Calculations on neutral antisite Ge on the Pd sublattice (Ge_Pd) in Pt2PdGe [Fmmm] (32-atom cell) with optB88-vdW yield a density of electronic states g(E) within roughly 0.4 eV on either side of the Fermi level of 0.420 states/eV per atom. Calculations on CuGeAsS [R3m] with SevenNet-0 (machine-learned potential) yield a mean atomic volume of 20.5 A^3/atom.